{"formula": "gaseous HNO", "case": "name: nitroxyl", "xc": "G0W0@ωB97X-D3(BJ)//ωB97X-D3(BJ)", "remark": "not checked against measurements", "vertical ionization energy from occupied level 4 (counted from the HOMO, degenerate levels as one) [eV]": 24.2, "vertical ionization energy from occupied level 5 (counted from the HOMO, degenerate levels as one) [eV]": 36.1}